Computed values

- CH3CHCHC* dissociation to CH2CHCHC* + H* at the (0001) surface of ruthenium: harmonic transition-state theory on r2SCAN+rVV10//rev-vdW-DF2 (remark: the same calculation in rev-vdW-DF2 missed its lab check on barriers) log₁₀ of the forward rate constant k_f (s⁻¹) at 200 °C 9.5, log₁₀ of the forward rate constant k_f (s⁻¹) at 300 °C 10.0, log₁₀ of the forward rate constant k_f (s⁻¹) at 400 °C 10.4, log10 k_b (s⁻¹ per site, unit coverages) at 300 °C 5.5
- CH3CH(CH3)NC(CH2)NCH(CH3)CH3* → CH3CH(CH3)NCCH2* + CH3CH(CH3)N* on Si-terminated NiSi2(111): harmonic transition-state theory on RPBE//rev-vdW-DF2 log₁₀ of the forward rate constant k_f (s⁻¹) at 200 °C 5.7, log₁₀ of the forward rate constant k_f (s⁻¹) at 300 °C 7.1, log₁₀ of the forward rate constant k_f (s⁻¹) at 400 °C 8.1, log10 k_b (s⁻¹ per site, unit coverages) at 300 °C 9.9
- splitting of surface-bound MoNCl3 into surface-bound MoCl3 and one nitrogen adatom on the (001) face of beta-Mo2N terminated by molybdenum and nitrogen: harmonic transition-state theory on rev-vdW-DF2 (remark: this method missed its lab check on barriers; a lower path, on which other bonds change too, may exist; a much lower path may exist) log₁₀ of the forward rate constant k_f (s⁻¹) at 200 °C -4.6, log₁₀ of the forward rate constant k_f (s⁻¹) at 300 °C -1.5, log₁₀ of the forward rate constant k_f (s⁻¹) at 400 °C 0.8, log10 k_b (s⁻¹ per site, unit coverages) at 300 °C 1.3
- the reaction Al(Me-amd)Cl2* → Al(Me-amd)Cl* + Cl* on Al/Ir-terminated IrAl(110), Me-amd: N,N'-dimethylacetamidinate: harmonic transition-state theory on RPBE//rev-vdW-DF2 log₁₀ of the forward rate constant k_f (s⁻¹) at 200 °C 9.9, log₁₀ of the forward rate constant k_f (s⁻¹) at 300 °C 10.6, log₁₀ of the forward rate constant k_f (s⁻¹) at 400 °C 11.0, log10 k_b (s⁻¹ per site, unit coverages) at 300 °C 11.0, reactive sticking coefficient at 300 °C (log10) -9.3
- CH3N(CH)CH2* dissociation to CH3N(CH)CH* + H* at the (111) surface of nickel: harmonic transition-state theory on optB88-vdW//rev-vdW-DF2 (remark: the same calculation in rev-vdW-DF2 missed its lab check on barriers) log₁₀ of the forward rate constant k_f (s⁻¹) at 200 °C 8.8, log₁₀ of the forward rate constant k_f (s⁻¹) at 300 °C 9.7, log₁₀ of the forward rate constant k_f (s⁻¹) at 400 °C 10.3, log10 k_b (s⁻¹ per site, unit coverages) at 300 °C 7.6
- the reaction CH2CC* + O* → CHCC* + OH* on Rh(211): harmonic transition-state theory on RPBE//rev-vdW-DF2 log10 of the forward rate constant in site⁻¹ s⁻¹ at 200 °C and unit coverages -2.0, log10 of the forward rate constant in site⁻¹ s⁻¹ at 300 °C and unit coverages 0.6, log10 of the forward rate constant in site⁻¹ s⁻¹ at 400 °C and unit coverages 2.5, log10 k_b (s⁻¹ per site, unit coverages) at 300 °C 2.0
- the reaction Pt(CH2)(CH3)* → Pt(CH3)* + CH2* on Pt(111): harmonic transition-state theory on rev-vdW-DF2 (remark: this method missed its lab check on barriers) log₁₀ of the forward rate constant k_f (s⁻¹) at 200 °C 5.1, log₁₀ of the forward rate constant k_f (s⁻¹) at 300 °C 6.5, log₁₀ of the forward rate constant k_f (s⁻¹) at 400 °C 7.4, log10 k_b (s⁻¹ per site, unit coverages) at 300 °C 9.6
- reaction CoO(iPr-amd)* → Co(iPr-amd)* + O* on Co(0001), iPr-amd: N,N'-diisopropylacetamidinate: harmonic transition-state theory on RPBE//rev-vdW-DF2 (remark: the saddle has no imaginary mode on a rigid slab; the barrier may be far too high, as the path may not begin at the reactant's lowest pose) log₁₀ of the forward rate constant k_f (s⁻¹) at 200 °C 1.1, log₁₀ of the forward rate constant k_f (s⁻¹) at 300 °C 3.1, log₁₀ of the forward rate constant k_f (s⁻¹) at 400 °C 4.5, log10 k_b (s⁻¹ per site, unit coverages) at 300 °C 4.2